Simulation summary

When O solute at the Σ5(210)[001] STGB in fcc Rh (substituting for Rh 1.0 Å from the boundary plane, one solute atom per 0.81 nm²) is calculated with r²SCAN (remark: this method missed its lab check; the solute relaxes over 1 Å off that site), the energy of the segregated solute minus that of the solute on an interstitial site in bulk Rh is -1.12 eV.